Simulation summary

formula  symmetry  system  functional  remark  result
RhCu2  P-3m1  -  HSE06  -  near-Fermi-level density of states (DOS, window half-width ≈ 0.2 eV) 0.514 states/eV per atom; average electron speed at the Fermi level 5.915 10⁵ m/s
W2Mo2Si7Ge  I4mm  -  LDA  -  near-Fermi-level density of states (DOS, window half-width ≈ 0.4 eV) 0.144 states/eV per atom
CaCdGe  P4/nmm  cell parameters taken from CaMgGe  r²SCAN  without LO-TO splitting  top zone-centre optical mode 190 cm^-1
zinc aluminum selenide  I-42m  -  r²SCAN  -  heat of formation -0.98 eV per atom
Nb2Ru6B  Fm-3m  -  r²SCAN  -  heat of formation -0.33 eV per atom
Rh5Pb  R32  -  MACE-MPA-0 (machine-learned potential)  -  volume 15.3 Å3/atom
Pb2Hg2ZnS5  I-4m2  cell parameters taken from Cd2Hg2ZnS5  r²SCAN  -  theoretical minimum direct energy gap 1.295 eV
Sc3AsS2  P-3m1  -  r²SCAN  -  heat of formation -1.98 eV per atom